Relaxed structures from a DFT study of the reaction SiH2Cl* → SiH2* + Cl* (decomposition of an adsorbed fragment; the group's Cl moves to a surface Si atom that is three or more bonds from its site, and its Si atom bonds to a surface Si atom that is two bonds from its site) at the two atoms of one dimer (Si-SiH2Cl and Si-Cl) on otherwise clean Si(001)-2×1, with one P atom just under the site

They can include metastable forms and reference structures, such as a clean host or a free molecule. Learned potentials proposed many of the starting structures, and made any amorphous part.

A slab (Cl2H36PSi112, net moment 1 μB), relaxed in r2SCAN+rVV10 with the first 64 atoms held:
151
Lattice="15.3748 0 0 0 15.3748 0 0 0 25" pbc="T T F"
H 1.922 0.789 6
H 5.766 0.789 6
H 9.609 0.789 6
H 13.453 0.789 6
H 1.922 3.055 6
H 5.766 3.055 6
H 9.609 3.055 6
H 13.453 3.055 6
H 1.922 4.633 6
H 5.766 4.633 6
H 9.609 4.633 6
H 13.453 4.633 6
H 1.922 6.899 6
H 5.766 6.899 6
H 9.609 6.899 6
H 13.453 6.899 6
H 1.922 8.476 6
H 5.766 8.476 6
H 9.609 8.476 6
H 13.453 8.476 6
H 1.922 10.742 6
H 5.766 10.742 6
H 9.609 10.742 6
H 13.453 10.742 6
H 1.922 12.32 6
H 5.766 12.32 6
H 9.609 12.32 6
H 13.453 12.32 6
H 1.922 14.586 6
H 5.766 14.586 6
H 9.609 14.586 6
H 13.453 14.586 6
Si 1.922 1.922 6.968
Si 5.766 1.922 6.968
Si 9.609 1.922 6.968
Si 13.453 1.922 6.968
Si 1.922 5.766 6.968
Si 5.766 5.766 6.968
Si 9.609 5.766 6.968
Si 13.453 5.766 6.968
Si 1.922 9.609 6.968
Si 5.766 9.609 6.968
Si 9.609 9.609 6.968
Si 13.453 9.609 6.968
Si 1.922 13.453 6.968
Si 5.766 13.453 6.968
Si 9.609 13.453 6.968
Si 13.453 13.453 6.968
Si 0 1.922 8.327
Si 3.844 1.922 8.327
Si 7.687 1.922 8.327
Si 11.531 1.922 8.327
Si 0 5.766 8.327
Si 3.844 5.766 8.327
Si 7.687 5.766 8.327
Si 11.531 5.766 8.327
Si 0 9.609 8.327
Si 3.844 9.609 8.327
Si 7.687 9.609 8.327
Si 11.531 9.609 8.327
Si 0 13.453 8.327
Si 3.844 13.453 8.327
Si 7.687 13.453 8.327
Si 11.531 13.453 8.327
Si 3.868 0.001 9.701
Si 7.648 0 9.703
Si 11.538 0.007 9.706
Si 15.306 0.001 9.684
Si 3.885 3.842 9.671
Si 7.665 3.84 9.662
Si 11.597 3.835 9.672
Si 15.359 3.841 9.687
Si 3.879 7.69 9.672
Si 7.646 7.691 9.665
Si 11.589 7.692 9.657
Si 15.345 7.687 9.667
Si 3.89 11.529 9.69
Si 7.659 11.529 9.694
Si 11.541 11.527 9.713
Si 15.334 11.533 9.695
Si 1.885 -0.001 10.944
Si 9.628 3.783 10.906
Si 1.922 7.688 10.93
Si 9.622 7.729 10.887
Si 9.586 0.011 11.007
Si 1.948 3.846 10.958
Si 1.929 11.531 10.953
Si 9.585 11.528 11.018
Si 5.781 3.807 11.096
Si 13.477 3.813 11.134
Si 5.765 7.727 11.12
Si 13.466 7.694 11.107
Si 5.779 11.539 11.146
Si 13.428 0.005 11.154
Si 13.442 11.549 11.154
Si 5.759 15.369 11.162
Si 9.722 5.764 12.08
Si 1.908 1.919 12.281
Si 9.584 1.945 12.334
Si 2.007 5.779 12.262
Si 1.943 9.598 12.258
Si 9.558 9.566 12.317
Si 1.909 13.456 12.283
Si 9.579 13.459 12.345
Si 5.762 5.756 12.433
Si 13.496 5.763 12.482
Si 13.443 9.601 12.525
Si 5.764 1.93 12.559
Si 13.411 1.921 12.586
Si 5.761 9.623 12.566
Si 5.778 13.448 12.579
Si 13.417 13.465 12.582
P 7.892 5.763 13.406
Si 11.448 5.748 13.683
Si 0.144 5.793 13.747
Si 0.088 1.802 13.825
Si 11.367 1.854 13.84
Si 3.736 2.022 13.799
Si 3.794 5.7 13.818
Si 0.102 9.565 13.76
Si 11.416 9.57 13.783
Si 3.721 9.686 13.783
Si 3.736 13.349 13.804
Si 0.086 13.575 13.818
Si 7.761 1.986 13.854
Si 7.765 9.589 13.861
Si 7.787 13.427 13.86
Si 11.401 13.612 13.865
Si 1.061 3.796 14.537
Si 1.021 11.568 14.537
Si 10.518 11.576 14.561
Si 2.856 15.373 14.552
Si 8.523 0.032 14.938
Si 10.796 3.877 14.929
Si 8.388 4.076 14.908
Si 8.328 7.465 14.904
Si 10.743 7.611 14.911
Si 3.207 7.7 14.944
Si 0.797 7.678 14.998
Si 3.279 3.85 15.248
Si 3.232 11.518 15.236
Si 8.307 11.498 15.181
Si 0.63 -0.001 15.279
Si 10.89 0.051 15.324
H 11.248 4.001 16.347
H 6.124 5.729 16.425
Si 7.613 5.756 16.442
H 0.271 7.665 16.392
Cl 11.406 7.526 16.882
Cl 3.908 7.751 16.905
H 8.097 5.769 17.846

A slab (Cl2H34PSi112, net moment 1 μB), relaxed in r2SCAN+rVV10 with the first 64 atoms held:
149
Lattice="15.3748 0 0 0 15.3748 0 0 0 25" pbc="T T F"
H 1.922 0.789 6
H 5.766 0.789 6
H 9.609 0.789 6
H 13.453 0.789 6
H 1.922 3.055 6
H 5.766 3.055 6
H 9.609 3.055 6
H 13.453 3.055 6
H 1.922 4.633 6
H 5.766 4.633 6
H 9.609 4.633 6
H 13.453 4.633 6
H 1.922 6.899 6
H 5.766 6.899 6
H 9.609 6.899 6
H 13.453 6.899 6
H 1.922 8.476 6
H 5.766 8.476 6
H 9.609 8.476 6
H 13.453 8.476 6
H 1.922 10.742 6
H 5.766 10.742 6
H 9.609 10.742 6
H 13.453 10.742 6
H 1.922 12.32 6
H 5.766 12.32 6
H 9.609 12.32 6
H 13.453 12.32 6
H 1.922 14.586 6
H 5.766 14.586 6
H 9.609 14.586 6
H 13.453 14.586 6
Si 1.922 1.922 6.968
Si 5.766 1.922 6.968
Si 9.609 1.922 6.968
Si 13.453 1.922 6.968
Si 1.922 5.766 6.968
Si 5.766 5.766 6.968
Si 9.609 5.766 6.968
Si 13.453 5.766 6.968
Si 1.922 9.609 6.968
Si 5.766 9.609 6.968
Si 9.609 9.609 6.968
Si 13.453 9.609 6.968
Si 1.922 13.453 6.968
Si 5.766 13.453 6.968
Si 9.609 13.453 6.968
Si 13.453 13.453 6.968
Si 0 1.922 8.327
Si 3.844 1.922 8.327
Si 7.687 1.922 8.327
Si 11.531 1.922 8.327
Si 0 5.766 8.327
Si 3.844 5.766 8.327
Si 7.687 5.766 8.327
Si 11.531 5.766 8.327
Si 0 9.609 8.327
Si 3.844 9.609 8.327
Si 7.687 9.609 8.327
Si 11.531 9.609 8.327
Si 0 13.453 8.327
Si 3.844 13.453 8.327
Si 7.687 13.453 8.327
Si 11.531 13.453 8.327
Si 3.874 0.001 9.699
Si 7.652 0.002 9.705
Si 11.539 0.007 9.706
Si 15.311 0.001 9.683
Si 3.887 3.842 9.671
Si 7.669 3.84 9.664
Si 11.596 3.834 9.673
Si 15.361 3.841 9.688
Si 3.872 7.691 9.674
Si 7.639 7.692 9.663
Si 11.583 7.693 9.658
Si 15.344 7.688 9.668
Si 3.891 11.529 9.689
Si 7.659 11.529 9.692
Si 11.54 11.527 9.712
Si 15.336 11.532 9.695
Si 1.891 -0.001 10.94
Si 9.631 3.785 10.914
Si 1.916 7.688 10.94
Si 9.614 7.731 10.885
Si 9.59 0.011 11.013
Si 1.95 3.846 10.959
Si 1.931 11.532 10.953
Si 9.583 11.525 11.014
Si 5.783 3.807 11.097
Si 13.477 3.812 11.133
Si 5.759 7.729 11.117
Si 13.462 7.693 11.104
Si 5.78 11.54 11.144
Si 13.431 0.001 11.15
Si 13.442 11.548 11.151
Si 5.763 15.37 11.164
Si 9.719 5.768 12.083
Si 1.916 1.916 12.278
Si 9.591 1.951 12.349
Si 2.01 5.779 12.272
Si 1.944 9.601 12.268
Si 9.552 9.566 12.314
Si 1.912 13.459 12.279
Si 9.58 13.455 12.341
Si 5.762 5.759 12.428
Si 13.489 5.763 12.477
Si 13.433 9.599 12.522
Si 5.767 1.929 12.564
Si 13.427 1.916 12.58
Si 5.763 9.625 12.565
Si 5.78 13.448 12.578
Si 13.423 13.462 12.577
P 7.883 5.767 13.399
Si 11.451 5.743 13.684
Si 0.098 1.799 13.819
Si 11.395 1.836 13.842
Si 3.738 2.025 13.802
Si 3.802 5.697 13.82
Si 0.127 5.79 13.75
Si 0.086 9.572 13.766
Si 11.408 9.564 13.779
Si 3.727 9.692 13.786
Si 3.737 13.348 13.802
Si 0.091 13.576 13.813
Si 7.765 1.987 13.86
Si 7.764 9.59 13.863
Si 7.789 13.414 13.859
Si 11.404 13.59 13.855
Si 1.052 3.8 14.535
Si 1.019 11.568 14.536
Si 2.858 15.373 14.548
Si 10.512 11.564 14.566
Si 8.53 0.023 14.919
Si 10.795 3.864 14.88
Si 8.412 4.079 14.903
Si 8.325 7.464 14.899
Si 10.739 7.606 14.911
Si 0.822 7.68 14.936
Si 3.225 7.701 14.94
Si 3.27 3.852 15.249
Si 3.231 11.521 15.238
Si 8.3 11.494 15.197
Si 10.888 0.03 15.302
Si 0.633 15.373 15.279
H 6.136 5.706 16.412
Si 7.624 5.75 16.437
Cl 11.392 7.534 16.885
Cl 3.927 7.751 16.897
H 8.102 5.767 17.843
